Computed values

Compound	Symmetry	Theory	Result
Sc$_2$NbC$_2$	C2/c	r2SCAN	mean Bader basin volume (Sc) 11.3 Å³; mean Bader basin volume (Nb) 19.7 Å³; mean Bader basin volume (C) 15.6 Å³
Ba6PtIn2O	Fm-3m	r2SCAN	magnetisation 0.054 T; spin polarisation at Fermi level -64 %